Simulation summary

* Ag3Sn [I4/mmm], (100) surface, 8.4-Å-thick slab: BLYP (remark: doubtful: it includes the strain energy of another functional's geometry) specific surface energy 0.28 J/m²
* SrPd6Sb4 [P-6m2], neutral Pd vacancy (11-fold site), 33-atom cell: LAK N(E) within ~0.4 eV of EF 0.437 states/eV per atom
* PaO2 [Fm-3m]: DFT-PBEsol N(E) within ~0.4 eV of EF 1.020 states/eV per atom
* ordered Ga0.4Al0.6P0.2As0.8 [Imm2], (100) surface, 8.0-Å-thick slab: DFT-PBEsol E_vac − E_CBM 4.25 eV
* Sn3Ge3Si10 [Cm], In substituting for Ge (site 1 of 3), 1 in 6: DFT (r2SCAN) calculated energy gap between occupied and unoccupied states 0.000 eV
* Nb3V8Ru [R3m], substitutional tantalum on the niobium site (next to 3 Nb, 1 Ru and 12 V), dopant: Ta, 16.7%: DFT (r2SCAN) lattice parameter along the a axis 5.002 Å, c-axis length 24.32 Å, average distance from the impurity site to the 16 nearest atoms 2.966 Å, relative change in volume per atom -0.147 %
* Sr5Mg [P-62m]: PET-OMat-S (machine-learned potential) E_f 0.05 eV/atom
* Ru7Rh2Pt [P-6m2]: MGGAC N(E) within ~0.4 eV of EF 0.995 states/eV per atom